When Ta₂GeTe (010) (space group Imm2, No. 44) (7.2 Å film) is calculated with PBEsol, the density of states within about 0.2 eV of the Fermi level is 0.554 states/eV per atom.
When the (001) surface of ZrSi2 (space group Cmcm) (3.7 Å film) is calculated with r²SCAN+rVV10 (remark: doubtful), the density of states within about 0.2 eV of the Fermi level is 0.520 states/eV per atom.